Computed values

With DFT (r2SCAN), we obtain for InGe7 (P-43m) a net magnetic moment of 0.00 μB/atom.
Calculations on Zr5RuSb2 (I4/mcm) with r2SCAN+rVV10, from the Fermi surface yield a mean plasma frequency of 2.46 eV.
With r2SCAN+rVV10, we obtain for Be(N3)Br (C2/m) a density of 2.44 g/cm³, an energy above competing phases of 315 meV/atom and a cohesive energy of 4.21 eV/atom.
Calculations on Hf2Cl7 (C2) with r2SCAN+rVV10 yield a static dielectric constant of 6.4.
Calculations on SrAu2 (P6/mmm) with r2SCAN+rVV10, for the best-conducting or the mean polarisation yield an energy of the lowest plasmon for the best-conducting or the mean polarisation of 2.87 eV.
Calculations on CsSbAsF7 (P-1) with DFT (r2SCAN) yield a formation energy of -2.56 eV/atom.
Calculations on ScMo2AlC2 (P63/mmc) with r2SCAN, from the optical spectrum yield a plasma energy of the free electrons of 2.83 eV.
Calculations on Bi3SCl7 (P3m1) with r2SCAN+rVV10 yield a highest vibration at Γ, without the longitudinal shift of 270 cm⁻¹, a scattering efficiency of the strongest Raman line between 120 and 400 cm⁻¹ of 312.9 10⁻⁹ per cm and steradian, a scattering efficiency of all the Raman lines between 120 and 400 cm⁻¹, longitudinal ones aside of 967.8 10⁻⁹ per cm and steradian and a share of the strongest Raman line between 120 and 400 cm⁻¹ in the spectrum's area of 17 %.
Calculations on ScBrO2 (R-3m) with DFT (r2SCAN) yield a calculated band gap of 1.04 eV.
Calculations on TaRuRh2 (P4/mmm) with DFT (r2SCAN) yield a volume of 14.4 Å³/atom.
With DFT (r2SCAN), we obtain for HfReOs (Imma) a net magnetic moment of 0.00 μB/atom.
Calculations on antimony selenide iodide (SbSeI) (C2/m) with derived from perturbation theory for the dielectric response (r2SCAN) yield a birefringence within the layers of 0.479.
With DFT (PBEsol), we obtain for Dy3Sc2S6 (C2/m) a shear modulus of 53 GPa and a Young's modulus of 131 GPa.
Calculations on Rb2MgH4 (Pnma) with DFT (r2SCAN) yield an electronic permittivity by r2SCAN of 2.71.
With DFT (r2SCAN), we obtain for CaIrZnH6 (F-43m) a formation energy of -0.27 eV/atom.
Calculations on sodium magnesium trifluoride (NaMgF3) (I4/mcm) with hybrid DFT (HSE06) yield a calculated band gap of 8.86 eV.
With DFT (r2SCAN), we obtain for La2CdSnO6 (P2_1/c) a calculated band gap of 3.34 eV.
With DFT (r2SCAN), we obtain for HgIn2O4 (Fd-3m) a static dielectric constant of 16.1.
Calculations on Rb4Au3Br (Im-3m) with r2SCAN+rVV10 with independent particles and r2SCAN+rVV10's gap yield an electronic permittivity by independent particles of 5.56 and a spread of the onset of absorption between polarisations of 0.00 eV.
Calculations on SrNiSi3 (I4mm) (element: Ni) with r2SCAN, harmonic yield a root-mean-square displacement of Ni along one axis at 298 K by r2SCAN of 0.071 Å.
Calculations on BeAl3ZrO3(BO3)3 (R32) with DD-r2SCANH with spin-orbit coupling yield a calculated band gap of 5.45 eV.
With DFT (r2SCAN), we obtain for PbZrSe3 (Pnma) a volume of 26.5 Å³/atom.
With r2SCAN+U, we obtain for NiMnIn2O6 (R3) a holes' least distance to the next band, among the states near their edge of 0.00 eV, a hole mass in the lightest direction of 2.31 mₑ, a hole mass in the heaviest direction of 2.58 mₑ and a holes' distance to the next band at their edge of 0.29 eV.
With DFT (r2SCAN), we obtain for RbSiF5 (R32) a density of 3.15 g/cm³ and an energy above competing phases of 8 meV/atom.
With PBEsol, quasi-harmonic to first order, we obtain for Zr5GeSb3 (P6_3/mcm) a mean linear thermal expansion from 300 to 1000 K by PBEsol of 9.7 10⁻⁶/K, a mean linear thermal expansion at 300 K by PBEsol of 9.3 10⁻⁶/K, a mean Grüneisen parameter at 300 K by PBEsol of 1.78 and a thermal pressure coefficient at 300 K by PBEsol of 3.45 MPa/K.
Calculations on SmBiB2O6 (P-1) with hybrid DFT (HSE06) (remark: 4f levels left out) yield a calculated band gap of 5.04 eV.
With DFT (r2SCAN), we obtain for BaRh2P2 (I4/mmm) a plasma energy in r2SCAN of 4.26 eV, a resistivity at 300 K of a square wire 8 nm wide in r2SCAN of 42.6 μΩ cm, a phonon-limited resistivity at 77 K by Ziman's formula in r2SCAN of 5.35 μΩ cm, a rise of the phonon-limited resistivity with temperature at 300 K in r2SCAN of 0.37 % per K, a Drude lifetime of the electrons at 300 K in r2SCAN of 7.4 fs and a ratio of the highest to the lowest resistivity by direction in r2SCAN of 1.5.
With DFT (r2SCAN), we obtain for Re2AlSi2 (I4/mmm) a volume of 13.3 Å³/atom.
With r2SCAN+rVV10, we obtain for molybdic oxide (MoO3) (Cmcm) a density of 4.23 g/cm³, an energy above competing phases of 17 meV/atom and a cohesive energy of 5.71 eV/atom. Measurements on MoO3 (orthorhombic layer structure, Pbnm, Pnma) find a density of 4.709 g/cm³ (298 K, from lattice parameters). Measurements on MoO3 (orthorhombic, Pnma) find a cohesive energy of 2136 kJ/mol (atomization energy at 0 K).
With r2SCAN+rVV10, we obtain for AgReO4 (I41/a) a hole mass in the heaviest direction of 48.29 mₑ, a holes' distance to the next band at their edge of 0.22 eV, an electrons' least distance to the next band, among the states near their edge of 0.20 eV, a holes' least distance to the next band, among the states near their edge of 0.00 eV, a distance from the electrons' edge to the other spin's of 0.00 eV and a distance from the holes' edge to the other spin's of 0.00 eV.
Calculations on Sr5Ag2O8 (I4/mmm) with hybrid DFT (HSE06) yield a calculated band gap of 2.32 eV.
Calculations on Bi4Br3 (P-31m) with r2SCAN+rVV10 yield a formation energy of -0.42 eV/atom.